First-principles data

- O_i in a-In-Ga-Zn-O (In:Ga:Zn = 10:1:1), site hosting a peroxo group at defect charge 0, one O having In neighbors at 2.23 and 2.25 Å, its partner Zn at 1.97 Å and In at 2.26 and 2.41 Å: HSE06 (relaxed in HSE06) (remark: a learned potential made the glass; not checked against measurements, and a related check on crystals missed; one site in one model) effective correlation energy U_eff -0.53 eV
- polar orthorhombic HfO2 in Pca21, (Si(Hf)–Ta(Hf)) defect complex, lowest-energy structure taken separately for each charge: r²SCAN (remark: its two charges lie on unlike sites or axes; not checked against measurements) transition level (1+/1-) above E_v 4.03 eV, linear pressure coefficient of ε(+1/-1) − E_VBM 16 meV/GPa, linear pressure coefficient of E_CBM − ε(+1/-1) -5 meV/GPa
- amorphous oxide of Ga and Zn in the atomic ratio 2:1, Ga atom (bonded to 4 O; 3.36 Å from the defect) at an O vacancy holding one H (charge +1; as H on metal; the missing O was bonded to 3 Ga; nearest metals Ga at 1.8 Å, Ga at 1.9 Å, Ga at 2.8 Å, Ga at 3.5 Å and Ga at 3.7 Å): r²SCAN (remark: not checked against measurements; a learned potential made the glass; includes a lasting rearrangement of the glass; without the cell's charged background, about 0.2 eV higher per unit of positive charge; with the core hole its sign may differ) Ga 1s XPS binding energy shift (initial-state approximation) referenced to the mean of all Ga sites in the defect-free film -0.18 eV, initial-state contribution to the Ga 1s binding energy shift, referenced to the same atom with no defect present -0.06 eV
- polar orthorhombic (Pca21) HfO2 with Sr on 3.12% of the cation sites, compensating vacancies on 1.56% of the O sites and uncompensated vacancies on 1.56% of the O sites, stress-free, one quasi-random Hf31SrO62 cell, single domain, axis 1 the long one and 3 along the polarization as counted from fluorite: HSE (remark: not checked against measurements) piezoelectric stress coefficient e33 -1.30 C m⁻², piezoelectric stress coefficient e31 -1.62 C m⁻², piezoelectric stress coefficient e32 -1.38 C m⁻², piezoelectric stress coefficient e15 -0.28 C m⁻², piezoelectric stress coefficient e24 0.50 C m⁻²
- Ge(100)-(2×1) with one SH and one H per dimer, all SH on the same side of the dimer row, reaction S-H* + InMe3 → S-InMe2* + CH4 (first ligand exchange), 1.28 nm² slab cell: rev-vdW-DF2//r2SCAN+rVV10 (remark: not checked against measurements) pre-reaction adsorption energy, negative when bound -0.62 eV, reaction energy with both reactants and products at infinite separation -2.01 eV, pre-desorption reaction energy, from separated reactants to adsorbed products -2.16 eV, E_des of the gaseous product 0.15 eV
- clean Ru(0001), C atom (in C4H9S; bonded to 2 H and 2 C; one of 2 alike) of reacted BuSH (split into C4H9S (on Ru) and H (on Ru)), adsorption density 0.99 nm⁻²: RPBE ΔSCF on r2SCAN+rVV10 geometries (remark: not checked against measurements; other products may be lower) core-level C 1s binding-energy shift (relative to C bonded to 2 H and 2 C in gaseous BuSH, the lower in binding energy of 2 such, after adding the adsorbate-free surface's work function) -1.25 eV
- pristine AlN(10-10), N atom (bonded to N and O) of intact adsorbed N2O, adsorption density 1.08 nm⁻²: HSE06 ΔSCF on r2SCAN+rVV10 geometries (remark: its lab check passed, but had no case like this; less sure, as electrons probably drifted into a level that the hole pulls down) BE(N 1s) relative to E_vac of the surface prior to adsorption (single-line experimental calibration) 405.73 eV, ΔE_B(N 1s) relative to the substrate line 4.61 eV
- diamond (Fd-3m) with 3.12% of the C atoms replaced by Te (5.5×10²¹ cm⁻³), neutral dopant in a 3m configuration, repeated periodically, cell clamped at the dopant-free r2SCAN lattice, SO coupling ignored: LAK on r2SCAN geometries (remark: not checked against measurements; another form is close in energy, and other methods may prefer it; its carriers are neither clearly free nor bound) calculated mean energy of the in-gap impurity band above the valence band maximum 3.84 eV, calculated lower edge of the in-gap impurity band relative to the VBM 3.15 eV, calculated E_max(in-gap impurity band) − E_v 4.14 eV, electron occupancy of the impurity band in the bandgap 99 %, Te character of the in-gap impurity band 36 %, total projected weight of the in-gap impurity states on Te's neighbors 32 %
- CHF3 on the unpassivated, Ti-terminated (111) surface of TiN, molecularly adsorbed at 1.08 per nm²: vdW-DF2 shortest bond from adsorbate F to surface Ti 2.52 angstrom
- Ruddlesden-Popper Ba4Zr3O10, (001) film at 0% biaxial strain, space group I4/mmm: r2SCAN+rVV10 (remark: not checked against measurements) average Ba–ligand bond length 2.914 angstrom, shortest bond distance involving barium 2.627 angstrom, effective number of neighbours coordinating barium 10.3, greatest distance of any Ba atom from its ideal site 0.06 angstrom, average Zr–ligand bond length 2.099 angstrom, shortest bond distance involving zirconium 2.089 angstrom
- IrF2 + H → IrF + HF reaction with all species adsorbed on Ir(100): r2SCAN+rVV10//rev-vdW-DF2 (remark: the same calculation in rev-vdW-DF2 missed its lab check) transition-state energy relative to the separately adsorbed reactants 0.58 eV
- amorphous oxide of In and Ga in the atomic ratio 2:1, O atom (bonded to 3 Ga; 3.73 Å from the defect) at interstitial H (charge +1; as a hydroxyl; nearest metals Ga at 2.4 Å, In at 2.6 Å, Ga at 2.7 Å, In at 2.7 Å and Ga at 2.8 Å): LAK on r2SCAN geometries (remark: such values missed their lab check; a learned potential made the glass) ¹⁷O quadrupole coupling constant (C_Q) 5.32 MHz
- α-cristobalite SiO2(101) with a single-silanol density of 4.9 nm⁻², reaction O-In(NMe2)2* + NH3 → O-In(NH2)(NMe2)* + HNMe2 (co-reactant's ligand exchange; following O-H* + In(NMe2)3 → O-In(NMe2)2* + HNMe2; the grafted In is bonded to one O and one OH of the surface), periodic cell with a 1.63 nm² cross section: HSE06-D3(BJ)//r2SCAN+rVV10 (remark: the saddle covers only a later part of the step; the starting surface has a lower form) calculated electronic gap of the thin slab model with its surface states in the TS structure 4.47 eV
- AlOs in Pm-3m, vacancy-assisted lithium migration, Os-site substitutional–vacancy pair, vacancy also on the Os site: PBEsol on r2SCAN geometries (remark: not checked against measurements) impurity–vacancy binding energy (positive if attractive) 0.27 eV
- hydroxylated monoclinic ZrO2(-111), with 4.5 bridging OH per nm², F atom (bonded to B, and to Zr of the surface; accepting an H bond from O; one of 2 alike) of intact adsorbed BF3, coverage 0.75 per nm²: r2SCAN on r2SCAN+rVV10 geometries (remark: a bond of the surface opens) Bader charge on F in the ground state -0.84 e, Bader charge of F with the core hole (hole charge included) -0.04 e, change in adsorbate Bader electron population from the ground state to the core-hole state (overestimates electron transfer) 0.16, full span of initial-state F 1s XPS shifts within the set of like atoms (highest − lowest) 0.12 eV
- gaseous WO(NMe2), name: (dimethylamido)oxotungsten: G0W0@ωB97X-D3(BJ)//ωB97X-D3(BJ) (remark: not checked against measurements) E_B of occupied level 1 (numbered from the HOMO, degenerate levels grouped) 7.7 eV, E_B of occupied level 2 (numbered from the HOMO, degenerate levels grouped) 7.9 eV, E_B of occupied level 3 (numbered from the HOMO, degenerate levels grouped) 8.5 eV, E_B of occupied level 4 (numbered from the HOMO, degenerate levels grouped) 9.5 eV, E_B of occupied level 5 (numbered from the HOMO, degenerate levels grouped) 9.9 eV, E_B of occupied level 6 (numbered from the HOMO, degenerate levels grouped) 11.1 eV